BaCaZn4O6 [C2/m] | MACE-MPA-0 (machine-learned potential) (remark: doubtful: the cell and its end members may not have kept one structure) | energy of mixing from BaZn2O3 and CaZn2O3 in the Immm structure: 29.75 meV/atom